compound  symmetry  system  method  remark  result
CoIn2  Fddd  (100) surface plane, 3.9 Å slab  PBEsol+DMFT  -  max. long-lived d moment (PM state) 0.917 μB; max. instantaneous d moment 1.571 μB; mass enhancement factor 2.289
Mg5Rh4In  P4/mmm  -  DFT-r2SCAN  -  lattice parameter a 3.140 angstrom; unit-cell parameter c 16.37 angstrom; density ρ 6.666 g cm⁻³; average nearest-neighbor distance ⟨dNN⟩ 2.709 angstrom; minimum interatomic distance 2.635 angstrom
YIrBi  P31m  Hf substituting for Y, 1 in 9  DFT-HSE06  doubtful: it includes the strain energy of another functional's geometry  substitution energy E_sub 0.52 eV
AlB2-type scandium diboride  P6/mmm  scandium-site calcium, 1 in every 8 substituted  TM  doubtful: it includes the strain energy of another functional's geometry  substitution energy E_sub 2.87 eV